compound; method; volume per atom [Å^3/atom]
cubic molybdenum monocarbide; DFT-r2SCAN; 10.4